Mg$_{4}$GaSn$_{5}$ [P4/mmm], +3% [110] uniaxial strain / DFT-r2SCAN / average strain perpendicular to the loading direction: -1.287 %
Hf$_{4}$C$_{2}$AsS [P$\bar{6}$m2], -0.5% [0001] uniaxial strain / DFT-r2SCAN / average strain perpendicular to the loading direction: 0.147 %
Hg4ZnSeTe4 [R3m], -1% uniaxial strain along [0001] / DFT-r2SCAN / average strain perpendicular to the loading direction: 0.304 %
In7P2As3Sb2 [R3m], +1% uniaxial strain along [0001] / DFT-r2SCAN / average strain perpendicular to the loading direction: -0.226 %
famatinite Cu3SbS4 [I-42m], +1.6% uniaxial strain along [110] / DFT-r2SCAN / average strain perpendicular to the loading direction: -0.517 %
alpha-lithium iodate, +2% [0001] uniaxial strain / DFT-PBEsol / average strain perpendicular to the loading direction: -0.176 %
rhombohedral lanthanum ferrite [R$\bar{3}$c], -2% [11$\bar{2}$0] uniaxial strain / DFT-r2SCAN / average strain perpendicular to the loading direction: 0.579 %
Y$_{5}$Cu$_{4}$Ga [P4/mmm], +2.4% [001] uniaxial strain / DFT-r2SCAN / average strain perpendicular to the loading direction: -0.633 %
SnSi8C [R3m], -0.8% uniaxial strain along [11-20] / DFT-r2SCAN / average strain perpendicular to the loading direction: 0.199 %
CdAl$_{4}$Sb$_{4}$Se [R3m], +1.2% [11$\bar{2}$0] uniaxial strain / DFT-HSE06 / average strain perpendicular to the loading direction: -0.310 %
alpha-boron oxide, -1.5% [0001] uniaxial strain / DFT-r2SCAN / average strain perpendicular to the loading direction: 0.085 %
TiVO$_{4}$ [I4$_{1}$md], -1% [100] uniaxial strain / DFT-r2SCAN (remark: doubtful: the reference from which the result counts may be unsound) / average strain perpendicular to the loading direction: 0.280 %
Hg$_{3}$ZnS$_{2}$Se$_{2}$ [P3m1], +1% [1$\bar{1}$00] uniaxial strain / DFT-r2SCAN / average strain perpendicular to the loading direction: -0.369 %
Nb$_{2}$Mo$_{5}$ [I4/mmm], -0.8% [110] uniaxial strain / DFT-r2SCAN / average strain perpendicular to the loading direction: 0.276 %
Sn3Zr2SSe9 [P3m1], -1.5% uniaxial strain along [11-20] / HSE06+D3 / average strain perpendicular to the loading direction: 0.334 %
Ag$_{8}$Li [P$\bar{3}$m1], -2.25% [0001] uniaxial strain / DFT-r2SCAN / average strain perpendicular to the loading direction: 0.615 %